With r²SCAN, we obtain for orthorhombic BiAlO$_{3}$ [Pmc2$_{1}$] (remark: signs depend on the cell's orientation) a d$_{15}$ of 50.4 pC/N, a d$_{24}$ of 60.2 pC/N, a d$_{31}$ of -10.4 pC/N, a d$_{32}$ of 18.0 pC/N and a d$_{33}$ of 24.8 pC/N.